First-principles data

We ran r2SCAN+U on Ba₈Y₄CuW₃O₂₄ (I4/mmm, No. 139) (remark: not an altermagnet) and found that its current spin polarization P (maximized over direction) is 0.00 %, its maximal altermagnetic spin-splitting energy is 0.00 eV and its mean altermagnetic band splitting is 0.000 eV.

When InVI₃ (Pnma, No. 62) is calculated with r2SCAN+U+rVV10 (remark: not an altermagnet), the current spin polarization P (maximized over direction) is 0.00 %, the maximal altermagnetic spin-splitting energy is 0.00 eV and the mean altermagnetic band splitting is 0.000 eV.

We ran r2SCAN+U on Li₂V₃O₅ (P1̄, No. 2) and found that its current spin polarization P (maximized over direction) is 0.00 %, its maximal altermagnetic spin-splitting energy is 0.00 eV and its mean altermagnetic band splitting is 0.000 eV.

When SrGeRuO₅ (C2/c, No. 15) is calculated with r2SCAN, the current spin polarization P (maximized over direction) is 0.00 %, the maximal altermagnetic spin-splitting energy is 0.00 eV, the mean altermagnetic band splitting is 0.000 eV and the energy by which the lowest altermagnetic ordering is favored over its best non-AM competitor is -2.6 meV per magnetic atom.

We ran r2SCAN+U on chromium niobate (CrNbO₄) (I4₁md, No. 109) (remark: not an altermagnet) and found that its current spin polarization P (maximized over direction) is 0.00 %, its maximal altermagnetic spin-splitting energy is 0.00 eV and its mean altermagnetic band splitting is 0.000 eV.

We ran r2SCAN on YFeSiO5 (C2/c) (remark: not an altermagnet) and found that its current spin polarization P (maximized over direction) is 0.00 %, its maximal altermagnetic spin-splitting energy is 0.00 eV and its mean altermagnetic band splitting is 0.000 eV.

When Cu2GeO4 (I41/a) is calculated with r2SCAN+U (remark: not an altermagnet), the current spin polarization P (maximized over direction) is 0.00 %, the maximal altermagnetic spin-splitting energy is 0.00 eV and the mean altermagnetic band splitting is 0.000 eV.

We ran r2SCAN on TbFe4Si2 (Pnnm) and found that its current spin polarization P (maximized over direction) is 0.00 %, its maximal altermagnetic spin-splitting energy is 0.00 eV, its mean altermagnetic band splitting is 0.000 eV and its energy by which the lowest altermagnetic ordering is favored over its best non-AM competitor is -20.2 meV per magnetic atom.

When Ca₂HfRuO₆ (Cc, No. 9) is calculated with r2SCAN (remark: not an altermagnet), the current spin polarization P (maximized over direction) is 0.00 %, the maximal altermagnetic spin-splitting energy is 0.00 eV and the mean altermagnetic band splitting is 0.000 eV.

We ran r2SCAN on Mn₄Ni₃Cu₈Au (P4mm, No. 99) (remark: not an altermagnet) and found that its current spin polarization P (maximized over direction) is 0.00 %, its maximal altermagnetic spin-splitting energy is 0.00 eV and its mean altermagnetic band splitting is 0.000 eV.

We ran r2SCAN+U on MgMo₄O₈ (C2, No. 5) (remark: not an altermagnet) and found that its current spin polarization P (maximized over direction) is 0.00 %, its maximal altermagnetic spin-splitting energy is 0.00 eV and its mean altermagnetic band splitting is 0.000 eV.

We ran r2SCAN+U on La₃MoO₆ (R3̄, No. 148) (remark: not an altermagnet) and found that its current spin polarization P (maximized over direction) is 0.00 %, its maximal altermagnetic spin-splitting energy is 0.00 eV and its mean altermagnetic band splitting is 0.000 eV.